{"formula": "SnCa3I8", "sg": "P3m1", "xc": "LDA", "remark": "doubtful: it includes the strain energy of another functional's geometry", "E_f [eV atom⁻¹]": -1.71}